Simulation summary

Calculations on the band of the antisymmetric deformation of CH3 bonded to Si (2 modes per cell) at the reacting site after the step SiH3CH3(g) → SiH2CH3* + H* (at an adatom and the nearest rest atom (bare Si and bare Si)) on clean Si(111) surface in its 2×2 reconstruction with adatoms (1.5 nm² surface cell) with r2SCAN+rVV10 (remark: not checked against measurements; the product may have lower forms) yield an absolute IR intensity A per cell (E-field perpendicular to the surface) of 0.0 km/mol. With PBEsol, we obtain for the band of the antisymmetric deformation of CH3 bonded to N (8 modes per cell) at the reacting site after the step Hf-O-H* + SiH(NMe2)3 → Hf-O-SiH(NMe2)2* + HNMe2 (earlier: HfCl4 binds at O-H and loses Cl as HCl, then H2O replaces the grafted group's Cl with OH, releasing HCl (three times)) on alpha-cristobalite SiO2 (101) surface carrying 4.9 × 10¹⁴ single silanols/cm² (1.6 nm² surface cell) (remark: not checked against measurements; the product may have lower forms) an absolute IR intensity A per cell (E-field perpendicular to the surface) of 22 km/mol. With r2SCAN+rVV10, we obtain for the band of the bend of OH bonded to two Hf (the 2nd highest in wavenumber of 3 such; one mode per cell) at the reacting site before the step O-H* + O-HfCl3* → (O)2HfCl2* + HCl (earlier: HfCl4 binds at O-H and loses Cl as HCl; one surface proton had also moved) on hydroxylated m-HfO2(001) with 7.6 bridging OH/nm² (1.1 nm² surface cell) (remark: not checked against measurements) an absolute IR intensity A per cell (E-field perpendicular to the surface) of 0.7 km/mol. Calculations on the band of the wag of NH2 bonded to Hf (mixed with the torsion of NH2 bonded to Hf; the higher in wavenumber of 2 such; one mode per cell) at the reacting site after the step N-Hf(NH2)(NMe2)2* + NH3 → N-Hf(NH2)2(NMe2)* + HNMe2 (earlier: Hf(NMe2)4 binds at N-H and loses NMe2 as HNMe2, then NH3 replaces the grafted group's NMe2 with NH2, releasing HNMe2) on (0001) surface of β-Si3N4 bearing 6.0 NH2 and 6.0 NH per square nanometer (1.5 nm² surface cell) with rev-vdW-DF2 (remark: not checked against measurements; the product may have lower forms) yield an absolute IR intensity A per cell (E-field perpendicular to the surface) of 13 km/mol.